compound, space group, case, theory, remark, A_iso(³¹P) [MHz], b(³¹P) (A∥ = a + 2b) [MHz]
quartz (SiO₂), P3₂21, "C_Si-P_Si, charge 0, spin 1/2, about C1 symmetry, nucleus: P with 4 O at 1.45 to 1.58 Å, part of the defect, 4.01 Å from the atom with the most spin", DD-PBE0 on HSE06 geometries, this charge is never the stable one; the isotropic part lacks core polarization, 1.03, 0.40
zinc-blende GaP, F-43m, "vacancy of Ga next to a vacancy of P, charge +1, spin 1/2, about Cs symmetry, nucleus: P with 3 Ga at 2.35 Å, with the most spin", PBEsol on HSE06 geometries, the isotropic part lacks core polarization; in a test radical the isotropic part was over 25% off the all-electron value, 357, 146
zinc-blende InP, F-43m, "interstitial P, charge 0, spin 1/2, about Cs symmetry, nucleus: P with 1 P at 2.13 Å and 3 In at 2.52 to 2.62 Å, 2.13 Å from the atom with the most spin", hybrid DFT (HSE06), the isotropic part lacks core polarization, 8.35, 71.6
β-Si₃N₄, -, "C_Si-P_Si, charge 0, spin 1/2, about C1 symmetry, nucleus: P with 4 N at 1.54 to 1.69 Å, part of the defect, 3.36 Å from the atom with the most spin", DD-PBE0 on HSE06 geometries, the isotropic part lacks core polarization, 5.36, -0.96